DFT results

Co3GeNb2 [P6_3/mmc] | r²SCAN | formation enthalpy: -0.24 eV per atom
CuMg2GaSe4 [I-42m] | HSE06 | computed Eg (direct): 2.21 eV
N5Zr6 [C2/m] | PBEsol | incompressibility: 230 GPa
GaGe2LiSe6 [Cc] | r²SCAN | formation enthalpy: -0.60 eV per atom
AgCu8 [I4/mmm], (110) facet | r²SCAN (remark: on the Cu side of (110), next to Cu) | kinetic barrier to dissociation of surface-bound H2O with the r2SCAN meta-GGA: 0.85 eV | dissociative adsorption barrier of gas-phase H2O (r2SCAN): 0.48 eV | E_ads(dissociated H2O, adjacent fragments, r2SCAN): -0.48 eV | ETS for H2O dissociation in r2SCAN: 0.485 eV
BaO3Zn2 [Immm] | HSE06 | computed Eg: 3.16 eV
YCuIn2 [I4/mmm] | r2SCAN+rVV10 | elongation of the equilibrium crystal habit: 1 | Wulff shape flatness: 1.11 | Wulff area fraction of the main facet family: 31 % | mean specific surface energy of the Wulff polyhedron: 1.269 J m-2 | formation energy of a 5-nanometer particle: -0.251 eV per atom | Wadell sphericity of the Wulff polyhedron: 0.96
RbC4O3N2H4Br [P21/c] | r²SCAN | shear modulus of elasticity: 7 GPa | E-modulus: 19 GPa